Al9Rh3La2 [Cmcm] by r2SCAN => mean Bader basin volume (La) 21.3 Å³, mean Bader basin volume (Rh) 32.3 Å³, mean Bader basin volume (Al) 11.7 Å³
AlHo2 [Pnma] by r2SCAN => mean Bader basin volume (Ho) 21.3 Å³, mean Bader basin volume (Al) 34.6 Å³
La3Rh2Ge3 [Cmcm] by r2SCAN => mean Bader basin volume (La) 23.1 Å³, mean Bader basin volume (Rh) 22.5 Å³, mean Bader basin volume (Ge) 23.3 Å³
LiSr4Si4N8F [P4nc] by r2SCAN => mean Bader basin volume (Li) 2.7 Å³, mean Bader basin volume (Sr) 17.3 Å³, mean Bader basin volume (Si) 3.1 Å³, mean Bader basin volume (N) 17.5 Å³, mean Bader basin volume (F) 14.2 Å³
Pb4I3Br5 [P3m1] by r²SCAN+rVV10 => mean Bader basin volume (Pb) 26.0 Å³, mean Bader basin volume (I) 48.6 Å³, mean Bader basin volume (Br) 39.7 Å³
L12 Pb3Na by r2SCAN => mean Bader basin volume (Na) 10.1 Å³, mean Bader basin volume (Pb) 35.7 Å³
Zn3PdHf4 [P4/mmm] by r2SCAN => mean Bader basin volume (Hf) 16.1 Å³, mean Bader basin volume (Pd) 21.9 Å³, mean Bader basin volume (Zn) 18.7 Å³
PuCuPbS3 [P21/m] by r2SCAN => mean Bader basin volume (Pb) 24.8 Å³, mean Bader basin volume (Cu) 13.0 Å³, mean Bader basin volume (Pu) 19.9 Å³, mean Bader basin volume (S) 26.3 Å³
AgMg3Ca4 [P4/mmm] by r2SCAN => mean Bader basin volume (Ca) 17.5 Å³, mean Bader basin volume (Mg) 42.0 Å³, mean Bader basin volume (Ag) 40.7 Å³
In2PdMg4 [Cmmm] by r2SCAN => mean Bader basin volume (Mg) 7.7 Å³, mean Bader basin volume (Pd) 41.6 Å³, mean Bader basin volume (In) 38.3 Å³
Fe17Tb2C3 [R-3m] by r2SCAN => mean Bader basin volume (Tb) 15.6 Å³, mean Bader basin volume (Fe) 12.5 Å³, mean Bader basin volume (C) 10.5 Å³
YbCoO3 [Pnma] by r²SCAN+U => mean Bader basin volume (Yb) 11.4 Å³, mean Bader basin volume (Co) 7.1 Å³, mean Bader basin volume (O) 10.6 Å³
Ag3MgSr2 [Fmmm] by r2SCAN => mean Bader basin volume (Sr) 21.7 Å³, mean Bader basin volume (Mg) 15.6 Å³, mean Bader basin volume (Ag) 36.3 Å³
TcSrO3 [Imma] by r2SCAN => mean Bader basin volume (Sr) 15.6 Å³, mean Bader basin volume (Tc) 10.2 Å³, mean Bader basin volume (O) 12.0 Å³
MnNiS4 [Imma] by r2SCAN => mean Bader basin volume (Ni) 9.1 Å³, mean Bader basin volume (Mn) 8.9 Å³, mean Bader basin volume (S) 22.3 Å³
CoSb2O3Cl2 [P-1] by r²SCAN+U+rVV10 => mean Bader basin volume (Co) 10.0 Å³, mean Bader basin volume (Sb) 21.5 Å³, mean Bader basin volume (O) 13.0 Å³, mean Bader basin volume (Cl) 29.0 Å³
cubic perovskite AgMgF3 [Pm-3m] by r2SCAN => mean Bader basin volume (Ag) 18.2 Å³, mean Bader basin volume (Mg) 4.2 Å³, mean Bader basin volume (F) 12.5 Å³
NpRb2Cl4F2 [C2/m] by r²SCAN+U => mean Bader basin volume (Rb) 28.4 Å³, mean Bader basin volume (Np) 17.8 Å³, mean Bader basin volume (Cl) 33.5 Å³, mean Bader basin volume (F) 18.3 Å³
Sn2Na6Se7 [C2/c] by r²SCAN+rVV10 => mean Bader basin volume (Na) 10.6 Å³, mean Bader basin volume (Sn) 20.6 Å³, mean Bader basin volume (Se) 43.6 Å³
C14H18O4 [P21] by r²SCAN+rVV10 => mean Bader basin volume (C) 8.8 Å³, mean Bader basin volume (H) 6.5 Å³, mean Bader basin volume (O) 14.9 Å³
CoFeTi2Sb2 [P-4m2] by r2SCAN => mean Bader basin volume (Ti) 11.2 Å³, mean Bader basin volume (Fe) 15.3 Å³, mean Bader basin volume (Co) 15.7 Å³, mean Bader basin volume (Sb) 25.1 Å³
ZrCo2Pt [P4/mmm] by r2SCAN => mean Bader basin volume (Zr) 11.9 Å³, mean Bader basin volume (Co) 12.7 Å³, mean Bader basin volume (Pt) 19.8 Å³
LaPt2Au4 [I4/mmm] by r2SCAN => mean Bader basin volume (La) 19.6 Å³, mean Bader basin volume (Pt) 18.5 Å³, mean Bader basin volume (Au) 19.4 Å³
InAgBaF6 [P312] by r2SCAN => mean Bader basin volume (Ag) 20.7 Å³, mean Bader basin volume (Ba) 27.0 Å³, mean Bader basin volume (In) 11.1 Å³, mean Bader basin volume (F) 17.2 Å³
Pt8Te [I4/mmm] by r2SCAN => mean Bader basin volume (Pt) 16.0 Å³, mean Bader basin volume (Te) 15.8 Å³
SrAg3In4 [P4/mmm] by r2SCAN => mean Bader basin volume (Sr) 21.4 Å³, mean Bader basin volume (Ag) 25.6 Å³, mean Bader basin volume (In) 25.2 Å³
Sc2H3P3O9 [P63/m] by r2SCAN => mean Bader basin volume (Sc) 8.5 Å³, mean Bader basin volume (H) 11.5 Å³, mean Bader basin volume (P) 3.7 Å³, mean Bader basin volume (O) 17.4 Å³
C6H6N2S [P21/c] by r²SCAN+rVV10 => mean Bader basin volume (C) 10.1 Å³, mean Bader basin volume (H) 5.2 Å³, mean Bader basin volume (N) 15.5 Å³, mean Bader basin volume (S) 30.9 Å³
Pd8Ti2Ge [Immm] by r2SCAN => mean Bader basin volume (Ti) 9.7 Å³, mean Bader basin volume (Pd) 17.1 Å³, mean Bader basin volume (Ge) 12.2 Å³
AgIr2O6 [P-31m] by r2SCAN => mean Bader basin volume (Ag) 16.0 Å³, mean Bader basin volume (Ir) 11.4 Å³, mean Bader basin volume (O) 11.7 Å³
RbErS2 [R-3m] by r²SCAN+rVV10 => mean Bader basin volume (Rb) 26.8 Å³, mean Bader basin volume (Er) 14.9 Å³, mean Bader basin volume (S) 31.8 Å³
C10H8N4O2 [P-1] by r²SCAN+rVV10 => mean Bader basin volume (C) 10.3 Å³, mean Bader basin volume (H) 6.1 Å³, mean Bader basin volume (O) 15.9 Å³, mean Bader basin volume (N) 11.9 Å³